* ZnInGaO4 (R3m, #160), lithium atom occupying a zinc lattice site: r²SCAN (remark: this charge state isn't settled) m_loc(Li), q = +2, PAW-sphere projection 0.00 μB